r2SCAN + T-matrix and Boltzmann transport run on TeZn (F-43m), substitutional Sb on the Zn site (SbZn), charge state +1, free-carrier scattering neglected, defect concentration 1 × 10²⁰ cm⁻³ (remark: this method missed its lab check on dopants that give free carriers; the defect's scattering is probably a little low) finished: reduction of the lattice thermal conductivity at 300 K = 59 %, added thermal resistivity at 300 K = 80 m K/kW
BEEF-vdW on rev-vdW-DF2 geometries run on clean iridium (111) surface, ordered monolayer of the sulfonic acid C6H6O3S (R-SO3H → RSO3* + ½ H2, R = phenyl), 4.49 molecules per square nanometre, with 2 in the computational cell (remark: not checked against measurements) finished: work function of the uncoated surface = 5.72 eV
r2SCAN on HSE06 geometries run on monoclinic HfO2 (P21/c), C on O's site next to Lu on Hf's site, charge +2, spin 1/2, on the O site with 3 Hf at a mean 2.08 Å, about C1 symmetry, nucleus: O with 1 C at 1.41 Å and 3 Hf at 2.22 to 2.53 Å, 1.41 Å from the atom with the most spin finished: quadrupole coupling eQVzz/h of ¹⁷O = -7.70 MHz, net spin on the atom (in its Voronoi cell) = 0.086 electrons
r2SCAN+rVV10 run on α-cristobalite SiO2(101) with 4.9 NH2 per nm², etch step (*O)SiF3 + HF(g) + HF(g) → *OH + HF(g) + SiF4(g) (HF breaking the last Si-O back bond, with a second HF as the proton's relay; once the site has reacted with 2 HF), lateral cell size: 1.63 nm² (remark: a proton is already shared or passed in the adsorbed state; other bonds change too; the surface is metastable, as it has a lower form) finished: zero-point correction to the activation barrier (from the adsorbed state) = -0.14 eV, zero-point correction to the co-adsorption energy of both molecules before reaction = 0.22 eV